First-principles data

[r2SCAN+SOC] PdAuBi6 (space group R-3, no. 148), (11-20) surface, 10.5 Å film: electron work function = 4.1 eV
[DFT-r2SCAN] SnGe3 (space group R-3, no. 148), (11-20) surface, 10.3 Å film: electron work function = 4.7 eV